DFT results

LAK gives Sc2GaAlN4 (P3m1) (remark: doubtful: it includes the strain energy of another functional's geometry) an enthalpy of formation of -1.4 eV atom⁻¹.
DFT (PBEsol) predicts that the hafnium tin sulfide HfSn3S8 (R-3m, rhombohedral) ((0001)-plane biaxial strain: +1%) has a cell length a of 7.394 Å, a cell length c of 17.72 Å, a crystal density of 4.697 g/cm^3, an average nearest-neighbor distance of 2.564 Å, a shortest Sn–neighbor distance in the first coordination shell of 2.575 Å and a longest center-to-vertex distance in the Sn coordination polyhedron of 2.582 Å.